First-principles data

compound & space group & case & experimental value & theory & remark & result \\
\hline
tetragonal Zr$_{2}$WAl & P4/mmm & lattice fixed to that of Ti$_{2}$WAl & - & optPBE-vdW & - & elastic Debye temperature 372.9 K \\
triclinic La$_{4}$PdPt$_{3}$Si$_{4}$ & P1 & P1-ordered & - & PBEsol & - & volume 21.6 Å³ per atom \\
trigonal MgMn$_{3}$SSe$_{3}$ & P3m1 & - & - & PBEsol+SOC & - & largest spin moment on one atom 4.358 μB; largest orbital moment on one atom, in size 0.010 μB \\
monoclinic Al$_{6}$As$_{5}$Sb & Pm & - & - & v2-sregTM & - & hole mass (harmonic mean over directions) 0.294 m_e; median energy of the optical transitions 4.383 eV \\
Pb2SnSiSb4 & I-4 & at 1.5 GPa & - & r2SCAN & - & change in volume -2.642 % \\
Ba3Ag2P4 & C2/m & - & - & r2SCAN & doubtful & density of states within about 0.2 eV of the Fermi level 0.331 states/eV per atom \\
Rh5Ni2 & I4/mmm & at 2 GPa & - & PBEsol & doubtful & net magnetic moment 0.09 μB per atom \\
tetragonal MnCd$_{2}$ & P4/mmm & - & - & TM & not the ground state & formation energy 0.34 eV per atom \\
rhombohedral In$_{4}$P$_{3}$As & R3m & - & - & HSE06 & - & theoretical band gap 1.00 eV \\
tetragonal Ba$_{4}$AsTe$_{2}$I & I4/mmm & lattice fixed to that of Ba$_{4}$SbTe$_{2}$I & - & M06-SX & - & theoretical band gap 1.51 eV \\
trigonal ScZrTaO$_{6}$ & P-31c & - & - & r2SCAN & - & hole mass (harmonic mean over directions) 1.158 m_e; shear modulus (Hill average) 91.37 GPa; Young's modulus (Hill average) 234.2 GPa; elastic constant C11 360.1 GPa; elastic constant C12 165.3 GPa \\
monoclinic LuCoGaO$_{4}$ & Cm & pressurized to 3 GPa & - & r2SCAN & - & net magnetic moment 0.00 μB per atom \\
α-KrF2 & I4/mmm & at 1 GPa & - & SevenNet-l3i5+D3(BJ) (machine-learned potential) & without LO-TO splitting & highest zone-center phonon frequency 479 cm⁻¹ \\
rhombohedral Ge$_{4}$Sb$_{2}$S$_{7}$ & R-3m & - & - & HSE06 & - & theoretical band gap 0.57 eV \\
cubic Mn$_{2}$CoMg & F-43m & - & - & optB88-vdW & not the ground state; doubtful: it includes the strain energy of another functional's geometry & formation energy 0.31 eV per atom \\
monoclinic Mg$_{2}$Pb$_{2}$P$_{3}$As & C2 & lattice fixed to that of Mg$_{2}$Sn$_{2}$P$_{3}$As & - & r2SCAN & - & shear modulus (Hill average) 22.98 GPa; Young's modulus (Hill average) 61.81 GPa; Poisson's ratio (Hill average) 0.344; longitudinal speed of sound in a polycrystal 4.356 km/s; transverse speed of sound in a polycrystal 2.122 km/s \\
Ba6Bi3N2 & I4/mmm & +2% uniaxial strain along [110] & - & PBEsol & - & density of states within about 0.4 eV of the Fermi level 1.133 states/eV per atom; energy relative to the unstrained cell 2.096 meV/atom; uniaxial stress, positive in tension 0.809 GPa \\
orthorhombic InNbBr$_{5}$ & Imma & - & - & PET-MAD-S 1.6 (machine-learned potential) & - & formation energy -0.99 eV per atom \\
VWMoMn & P42/mmc & -0.5% uniaxial strain along [001] & - & MACE-MPA-0 (machine-learned potential) & - & volume 14.3 Å³ per atom \\
SnTiO3 & Amm2 & on the lattice of GeTiO3 & - & r2SCAN & - & mean distance to the nearest neighbour 1.918 Å; mean distance from the Sn site to its first shell of neighbours 2.195 Å \\
orthorhombic Sn$_{5}$Pb$_{3}$Si$_{2}$ & Imm2 & - & - & MVS & - & density of states within about 0.2 eV of the Fermi level 0.031 states/eV per atom \\
CuAlTe2 & I-42d & +1.6% uniaxial strain along [100], other dimensions held & unstrained CuAlTe2 (chalcopyrite, I-42d): band gap = 2.06 eV (300 K) & HSE06 & - & theoretical band gap 2.13 eV \\
cubic NaNiF$_{3}$ & Pm-3m & - & - & r2SCAN & - & theoretical band gap 3.27 eV \\
orthorhombic CaIrGaSn & Cmc2$_{1}$ & - & - & SevenNet-0 (machine-learned potential) & - & formation energy -0.62 eV per atom \\